Calculated properties

## brookite TiO2, +0.8% strain applied along the [001] axis
r2SCAN meta-GGA results
E(ε) − E(0): 0.432 meV atom⁻¹
uniaxial normal stress (compression negative): 1.740 GPa

## Ba1 Sr1 Te2 [P4/mmm, No. 123], +2% strain applied along the [001] axis
PET-OMat-S (machine-learned potential) results
E(ε) − E(0): 3.113 meV atom⁻¹
uniaxial normal stress (compression negative): 1.160 GPa

## Cd1 Hg4 Se2 Te3 [R3m, No. 160]
PBE0 results
calculated minimum vertical band gap: 0.417 eV

## Ni2 Sc1 Si1 [P6_3/mmc, No. 194]
PET-OMat-S (machine-learned potential) results
lowest q = 0 optical phonon frequency ν_opt (minus sign if imaginary): 88.83 cm^-1